When the (110) surface of Ti2VFe in P4/mmm (8.3 Å film) is calculated with SevenNet-l3i5 (machine-learned potential), the E_surf is 1.7 J/m².
We ran TM on the Al2 Pt8 Rh1(001) surface in C2/m, #12 (17.7 Å thick film) (remark: doubtful: it includes the strain energy of another functional's geometry) and found that its E_surf is 2.3 J/m².
We ran LDA on the Mg1 S1 Se2 Zn2(11-20) surface in P3m1, #156 (6.0 Å thick film) (remark: doubtful: it includes the strain energy of another functional's geometry) and found that its E_surf is 0.5 J/m².
We ran HSE06 on the Am1 Cl3(10-10) surface in P63/m, #176 (12.7 Å thick film) (remark: doubtful: it includes the strain energy of another functional's geometry) and found that its E_surf is -0.1 J/m².
When the thortveitite-type Sc2Ge2O7(110) surface (5.1 Å thick film) is calculated with HSE06, the E_surf is 0.9 J/m².
We ran HSE06 on the (001) surface of HfB in Cmcm (8.0 Å film) (remark: doubtful: it includes the strain energy of another functional's geometry) and found that its E_surf is 2.9 J/m².
We ran r2SCAN on the Cu1 F6 Li1 Na1(11-20) surface in P312, #149 (10.1 Å thick film) and found that its E_surf is 0.5 J/m².
We ran HSE06 on the K2 O4 Pt1 Rb1(100) surface in I-4m2, #119 (15.8 Å thick film) (remark: doubtful: it includes the strain energy of another functional's geometry) and found that its E_surf is 0.4 J/m².